Computed values

At the r²SCAN+rVV10 level, Cs₄PbO₃ (P2₁) shows a crystallographic density Dx of 5.73 g cm⁻³.